First-principles data

r2SCAN meta-GGA run on Hf3Pd4Sb4 (Pm) finished: worst-axis ρ0λ = 360 ×10⁻¹⁶ Ω m²
r2SCAN meta-GGA run on Sc4Pt3Cu (Pm, monoclinic) finished: worst-axis ρ0λ = 29.4 ×10⁻¹⁶ Ω m²
r2SCAN meta-GGA run on Sc5Ni4Al (P4/mmm) finished: worst-axis ρ0λ = 14.1 ×10⁻¹⁶ Ω m²
r2SCAN meta-GGA run on Zr3NiIr2Ga3 (P-62m) finished: worst-axis ρ0λ = 109 ×10⁻¹⁶ Ω m²